Simulation summary

According to DFT-r2SCAN, rhombohedral Sr2Mg14Cd3 [R-3m] has a mass density of 3.02 g/cm³, an energy relative to the most stable decomposition products of -7 meV per atom, an E_coh of 1.75 eV per atom and a N(EF) of 0.41 per eV per atom.

At the DFT-r2SCAN level, tetragonal Nd2InGe2 [P4/mbm] shows a mass density of 7.36 g/cm³, an energy relative to the most stable decomposition products of -26 meV per atom and a N(EF) of 0.41 per eV per atom.

According to DFT-r2SCAN, cubic Ca3Co4Si4 [I-43m] has a mass density of 4.37 g/cm³, an energy relative to the most stable decomposition products of 8 meV per atom, an E_coh of 4.49 eV per atom and a N(EF) of 0.64 per eV per atom.

At the DFT-r2SCAN level, CuAu-type MgIn shows a mass density of 5.09 g/cm³, an energy relative to the most stable decomposition products of -10 meV per atom, an E_coh of 2.19 eV per atom and a N(EF) of 0.35 per eV per atom.